crystal & space group & system & theory & remark & result \\
\hline
V$_4$Se$_3$S$_5$ & Cm & - & vdW-DF2 & - & largest spin moment on one atom 1.272 μB; energy of mixing from VSe2 and VS2 in the R-3m structure -8.519 meV/atom \\
Mg$_3$CdZn$_2$Se$_6$ & P1 & - & DFT-PBEsol & - & volume 25.1 Å³ per atom \\
Ga$_3$Al$_2$Bi$_3$Sb$_2$ & C2 & (001) biaxial strain, ε = +2.4% & DFT-PBEsol & - & energy relative to the unstrained cell 8.440 meV/atom; mean in-plane stress, positive in tension 1.833 GPa \\
TaWN$_2$ & Pmc2$_1$ & - & OFR2 & - & volume 12.3 Å³ per atom \\
Gd3ZrO & P-4m2 & -4.5% uniaxial strain along [001] & MACE-MPA-0 (machine-learned potential) & - & highest zone-centre vibration of the computed cell 414.6 cm⁻¹; energy relative to the unstrained cell 16.12 meV/atom; uniaxial stress, positive in tension -5.009 GPa \\
RuAu & P4/nmm & lattice parameters set to NiAu values & hybrid DFT (HSE06) & doubtful: it relaxed to a cell whose proportions differ from the given one's by over 8% & theoretical band gap 0.00 eV \\
Ag2PbCdCl6 & R3 & - & evGW0@r2SCAN & - & theoretical band gap 4.79 eV \\
Li$_8$PoTe$_3$ & Pm$\bar{3}$m & - & DSH & - & theoretical band gap 3.52 eV \\